We ran DD-r2SCANH on In3Al2P4Sb (space group Imm2) (-0.8% uniaxial strain along [100]) and found that its calculated direct gap Eg,dir is 1.492 eV.
We ran LDA on CrCuSe4 (space group P2/m) (on the lattice of CrAuSe4) and found that its density of electronic states g(E) within roughly 0.4 eV on either side of the Fermi level is 0.415 states/eV per atom and its maximum local spin moment is 2.721 μ_B.